CoNi2Pd (R-3m) by rev-vdW-DF2 → net magnetic moment μ 0.83 μ_B/atom
Al6 Mo1 Ti4 W1 (#12), -0.8% uniaxial strain along [010] by EAM (force field) → E_strain 0.115 meV per atom, longitudinal stress in uniaxial tension (+) or compression (−) -0.288 GPa
Ni4N (Pm-3m), +2.4% biaxial strain in the (001) plane, other dimensions held by HSE06 → calculated energy band gap 0.00 eV
Se1 Ta2 (#129), -1.6% uniaxial strain along [110] by rVV10 (remark: without LO-TO splitting) → highest optical phonon frequency at Γ 201 cm-1
Cu2 Te1 Y2 (#187) by HSEsol → DOS near E_F (about ±0.2 eV) 0.523 states/eV per atom
Ba2 Ca1 S3 (#71) by MACE-MPA-0 (machine-learned potential) → formation energy -2.05 eV/atom
F6 In1 Ni1 (#148), -1.5% uniaxial strain along [0001] by r²SCAN → minimum optical phonon frequency ω_min at the Γ point (imaginary modes negative) 138.8 cm-1
Co1 Sr1 Zn6 (#123) by PBEsol → minimum optical phonon frequency ω_min at the Γ point (imaginary modes negative) 42.40 cm-1
Al1 B1 Ti3 (#221) by RPA@r2SCAN → formation energy -0.40 eV/atom
Zr2AlIn (I4/mmm) by MACE-MPA-0 (machine-learned potential) → G_VRH 45.71 GPa, Hill-averaged Young's modulus 118.7 GPa, elastic stiffness c11 124.2 GPa, elastic stiffness c12 84.28 GPa, elastic stiffness c13 78.34 GPa, elastic stiffness c33 155.3 GPa
Cd1 Hg4 Se4 Te2 Zn1 (#8), at 4 GPa by PBEsol → calculated energy band gap 0.00 eV
N2 Sc2 Zr1 (#71) by r²SCAN → a-axis length 3.223 Å, b lattice parameter 4.478 Å, cell parameter along the c axis 9.831 Å, density 4.896 g cm⁻³, average distance from each atom to its closest neighbor 2.216 Å